Calculated properties

We ran r2SCAN+U on Y2MgVO6 [P2_1/c] and found that its closest V–O contact distance is 1.88 Å, its closest Mg–O contact distance is 2.06 Å and its closest Y–O contact distance is 2.26 Å. When Sr2MgAl [Fm-3m] is calculated with r²SCAN, the mean atoms-in-molecules (AIM) charge on Sr is 1.20 e, the mean atoms-in-molecules (AIM) charge on Mg is -0.54 e and the mean atoms-in-molecules (AIM) charge on Al is -1.86 e.